Fe3Ge (#221), (111) facet, 10.5 Å film; MACE-MPA-0 (machine-learned potential); surface formation energy: 1.6 J m-2
D023 TiAl3 (I4/mmm), (100) surface, 7.8 Å film; MEAM (force field); surface formation energy: 1.5 J m-2
HfTiGeSi3 (#5), (100) facet, 4.3 Å film; r2SCAN+D3(BJ)-ATM; surface formation energy: 1.7 J m-2
wurtzite CdTe, (10-10) facet, 4.0 Å film; revPBE (remark: doubtful: it includes the strain energy of another functional's geometry); surface formation energy: 0.1 J m-2
MgSnCS (#160), (11-20) facet, 3.8 Å film; r²SCAN (remark: doubtful: it includes the strain energy of another functional's geometry); surface formation energy: 0.6 J m-2
alpha-cristobalite GeO2, (001) facet, 9.1 Å film; PBE; surface formation energy: 1.4 J m-2
CoV2Se4 (#12), (010) facet, 8.3 Å film; PBEsol; surface formation energy: 0.9 J m-2
Hf2NiCu (#38), (010) facet, 4.8 Å film; CHGNet 0.3.0 (machine-learned potential); surface formation energy: 1.5 J m-2
stishovite (SiO2), (100) facet, 6.3 Å film; non-SCC DFTB (tight binding); surface formation energy: 0.9 J m-2; vs experimental value: SiO2 (amorphous): mean surface energy 0.259 J/m² (296 K, heat of solution)
CuZnAl4 (#97), (100) facet, 6.1 Å film; PBEsol; surface formation energy: 1.1 J m-2
Ba2InBi (#38), (110) facet, 7.2 Å film; PET-OMAD-S (machine-learned potential); surface formation energy: 0.4 J m-2
WSn2 (#180), (0001) facet, 15.0 Å film; r²SCAN; surface formation energy: 1.0 J m-2
CdHg4ZnSe6 (Cm), (010) surface, 19.2 Å film; PBE+D3(BJ) (remark: doubtful: it includes the strain energy of another functional's geometry); surface formation energy: 0.4 J m-2
FeCu4Al5 (P4/mmm), (101) surface, 5.7 Å film; PBEsol (remark: doubtful); surface formation energy: 1.9 J m-2
delta-Pd2Al3, (0001) facet, 10.4 Å film; EAM (force field); surface formation energy: 0.9 J m-2
W5Mo (Cmmm), (010) surface, 6.7 Å film; PET-MAD-S 1.6 (machine-learned potential); surface formation energy: 3.4 J m-2
NbWO4 (Cmmm), (010) surface, 3.5 Å film; LDA (remark: doubtful: it includes the strain energy of another functional's geometry); surface formation energy: 1.7 J m-2
TiTaAl4 (Amm2), (010) surface, 7.8 Å film; PET-OMat-S (machine-learned potential); surface formation energy: 1.7 J m-2
VWMoSi6 (#42), (100) facet, 6.8 Å film; SevenNet-l3i5 (machine-learned potential); surface formation energy: 1.7 J m-2
AlB2N2P (#44), (100) facet, 6.4 Å film; r²SCAN (remark: doubtful: it includes the strain energy of another functional's geometry); surface formation energy: 2.0 J m-2
IrCoSi2 (#4), (001) facet, 4.6 Å film; revPBE (remark: doubtful: it includes the strain energy of another functional's geometry); surface formation energy: 1.5 J m-2
WSiGe (P3212), (0001) surface, 11.1 Å film; LDA (remark: doubtful: it includes the strain energy of another functional's geometry); surface formation energy: 1.8 J m-2
Cu3Ni (Pm-3m), (111) surface, 8.2 Å film; EAM (force field); surface formation energy: 1.5 J m-2
corundum-type In2O3, (0001) facet, 4.9 Å film; PBEsol; surface formation energy: 1.3 J m-2